Sc_Al–Sc_Al pair at the 180° (11-20) domain wall in wurtzite AlN, armchair polarity inversion boundary, defect pair with q = 0 at (0.333, 0.667, 0) and (-0.333, 0.333, -0.5) in nonpolar parent coordinates, areal pair density 1/(107 Å²)
functional: r²SCAN+rVV10
d_min(Sc) at the lowest-energy domain-wall site: 2.02 angstrom
Sc Bader charge at the energetically favoured wall site: 1.88 e
minimum bond length at Sc in the domain where the defect is lowest in energy: 2.03 angstrom
net atomic charge of Sc from Bader analysis, preferred domain: 1.88 e

Sc substituting for Hf at the 180° domain wall on (010) in ferroelectric orthorhombic (Pca2_1) HfO2, defect at (0, 0, 0) of the nonpolar prototype cell, charge state -1, one per 53 Å² of a wall that preserves the tetragonal pattern and polar-layer registry
functional: r²SCAN+rVV10
d_min(Sc) at the lowest-energy domain-wall site: 2.05 angstrom
Sc Bader charge at the energetically favoured wall site: 2.13 e
minimum bond length at Sc in the domain where the defect is lowest in energy: 2.05 angstrom
net atomic charge of Sc from Bader analysis, preferred domain: 2.13 e

Sc in place of Al paired with O in place of N at the 180° domain wall on (10-10) in wurtzite AlN, the zigzag inversion boundary IDB*, charge +1, defect at (0.333, 0.667, 0) and (0.667, 0.333, 0) of the non-polar parent's cell, one defect per 93 Å² of wall
functional: r²SCAN+rVV10
d_min(Sc) at the lowest-energy domain-wall site: 1.99 angstrom
Sc Bader charge at the energetically favoured wall site: 1.91 e
d_min(O) at the lowest-energy domain-wall site: 1.87 angstrom
O Bader charge at the energetically favoured wall site: -1.71 e
minimum bond length at Sc in the domain where the defect is lowest in energy: 2.01 angstrom
net atomic charge of Sc from Bader analysis, preferred domain: 1.90 e